Simulation summary

Compound & Space group & System & Functional & Result \\
\hline
magnesium oxide & - & +3% uniaxial strain along [111] & PBEsol+D3 & CBM effective mass 0.32 m_e \\
Pb2SnO4 & I4/mmm & - & HSE06@PBE & calculated band gap 3.16 eV \\
HgMgSe$_{2}$ & P6$_{3}$mc & - & HSE06@PBE & calculated band gap 0.98 eV \\
Ni$_{5}$Fe$_{2}$ & C2/m & - & GGA-PBEsol & electronic DOS in a window of about ±0.2 eV centered on the Fermi energy 1.072 states/eV per atom; spin polarization near the Fermi level -67.95 %; maximum spin magnetic moment on a single atom 2.608 Bohr magnetons \\
HfZrO4 & P4/nbm & - & GLLB-SC & calculated band gap 6.83 eV \\
InTaS$_{2}$ & P-6m2 & +1.5% uniaxial strain along [1-100], other dimensions held & AM05 & electronic DOS in a window of about ±0.2 eV centered on the Fermi energy 0.317 states/eV per atom; avg. Fermi velocity v$_{F}$ 5.122 10⁵ m/s \\
AlZn$_{2}$V & P4/mmm & -2% biaxial strain in the (100) plane & GGA-PBEsol & atomic volume 13.2 A^3/atom \\
CuAu-ordered GaInP2 & P-4m2 & at 1.5 GPa & MACE-MPA-0 (machine-learned potential) & softest optical mode frequency at q = 0 (negative if unstable) 77.76 cm-1 \\